First-principles data

Mg3Ag4Al intermetallic (I4/mmm), substitutional Au on the Mg site (14-fold site), 6.67% Au doping by SOGGA → density of states within about 0.4 eV of the Fermi level 0.250 states/eV per atom
Ca2Pt4AuSn3 (P-4m2), neutral Pt vacancy (site 1 of 3), 30-atom cell, from the pure elements by MS-B86bl (remark: doubtful: it includes the strain energy of another functional's geometry) → formation energy 1.43 eV
La2Pd3NiGa2 intermetallic (P3m1), neutral Ga-on-Pd antisite (site 1 of 3), 32-atom supercell, elemental reference states by DFT-r2SCAN → formation energy 0.76 eV
Zn6S5Se (C222), neutral S vacancy (site 2 of 3), 24-atom cell, from the pure elements by MS-B86bl (remark: doubtful: it includes the strain energy of another functional's geometry) → formation energy 3.50 eV